Within LDA, HfTiSn (I4mm) is found to have a ΔE_f of -0.36 eV atom⁻¹.
2H-YCuO₂ was studied in PBEsol, where its ΔE_f equals -2.43 eV atom⁻¹.
Within optB88-vdW, BaPd₂Ge (R3̄m) is found to have a ΔE_f of -0.59 eV atom⁻¹.
Within HSE06, B3 BeTe (remark: doubtful: it includes the strain energy of another functional's geometry) is found to have a ΔE_f of -0.49 eV atom⁻¹.
Within PBEsol, Mg₄ZnS₂Te₃ (Imm2) is found to have a ΔE_f of -0.93 eV atom⁻¹.
Within HSE06, Nb₄C₃N (P4/mmm) (remark: doubtful: it includes the strain energy of another functional's geometry) is found to have a ΔE_f of -0.78 eV atom⁻¹.
Within vdW-DF3-opt2, Sr₃As₂ (P3̄m1) is found to have a ΔE_f of -1.16 eV atom⁻¹. When Sr3As2 (phase not stated) is measured, the formation enthalpy is -147.3 kcal/mol (298 K).
H₂CdO₂ (Cm) was studied in MACE-MPA-0 (machine-learned potential), where its ΔE_f equals -1.21 eV atom⁻¹. Experiment gives H2CdO2 (hexagonal, P-3m1) a formation enthalpy of -560.7 kJ/mol (298 K).
Within HSE06, TiWMoSi₆ (Fmm2) is found to have a ΔE_f of -0.44 eV atom⁻¹.
Within PET-OMAD-S (machine-learned potential), ordered Cd₀.₈Hg₀.₂Te (I4̄) is found to have a ΔE_f of -0.33 eV atom⁻¹.
YTiSi (P4/nmm) was studied in PET-OMat-S (machine-learned potential), where its ΔE_f equals -0.68 eV atom⁻¹.
K₂SrMgP₂ (P4̄m2) was studied in PBEsol, where its ΔE_f equals -0.62 eV atom⁻¹.
HfTa2N (P4/nmm) was studied in optB88-vdW (remark: doubtful: it includes the strain energy of another functional's geometry), where its ΔE_f equals -0.93 eV atom⁻¹.
Mg₂NiGa₃ (Pmm2) was studied in PBEsol, where its ΔE_f equals -0.20 eV atom⁻¹.
Within optB88-vdW, TaVGe (P4/nmm) (remark: doubtful: it includes the strain energy of another functional's geometry) is found to have a ΔE_f of -0.30 eV atom⁻¹.
Sc₂InGaO₆ (P3̄m1) was studied in HSE06, where its ΔE_f equals -2.57 eV atom⁻¹.